DFT results

Compound; Space group; Case; Theory; Surface energy per unit area [J/m²]
monoclinic Sc2GeO5; C2/c, no. 15; (001) face, GeO-terminated, with Sc beneath; r2SCAN; 1.36
triclinic BaY2Si2O7F2; P-1, no. 2; (001) face, Y-terminated, with F beneath; r2SCAN; 1.36
monoclinic SrTi(PO4)2; C2/c, no. 15; (311) face, terminated by half a layer of O, with half a layer of O and O beneath; r2SCAN; 0.68
orthorhombic Ni3Sn2; Pnma, no. 62; (101) face, NiSn-terminated, with 2 Ni beneath; r2SCAN; 1.47
tetragonal SrCu4SbP2; P4/mmm, no. 123; (100) face, terminated by half a layer of Cu2P2, with SrCu2Sb beneath; r2SCAN; 0.79
rhombohedral YAg3Te3; R-3, no. 148; (10-10) face, terminated by half a layer of YAg3Te3, with YAg3Te3 beneath; r²SCAN+rVV10; 0.52
Pr2O2Te; I4/mmm; (001) surface, ending in half a plane of Te over Pr; r2SCAN; 0.72
monoclinic Ti5TaC6; C2/m, no. 12; (010) face, Ti2C2-terminated, with TiTaC2 beneath; r2SCAN; 3.77
orthorhombic MgAlSi; Pnma, no. 62; (101) face, MgSi-terminated, with Mg beneath; r2SCAN; 0.77
triclinic AgRu2(P2O7)2; P-1, no. 2; (010) face, terminated by half a layer of AgRu, with O beneath; r2SCAN; 1.18
Hf3TiO8; P-1; (010) surface, ending in 2 O over O; r2SCAN; 1.53
hexagonal Li2Pt; P6/mmm, no. 191; (11-20) face, Li2Pt-terminated, with Li2Pt beneath; r2SCAN; 0.95
LuCu2Si2; I4/mmm; (101) surface, ending in half a plane of Lu over Cu; r2SCAN; 1.73
α-ZnP2O6; C2/c; (100) surface, ending in half a plane of Zn over O; r2SCAN; 0.85
orthorhombic BiSeBr (bismuth selenobromide); Pnma, no. 62; (101) face, Br-terminated, with Br and Bi beneath; r²SCAN+rVV10; 0.23
hexagonal Al(IO3)3 (aluminum iodate); P6_3, no. 173; (11-20) face, terminated by half a layer of Al, with O beneath; r2SCAN; 0.65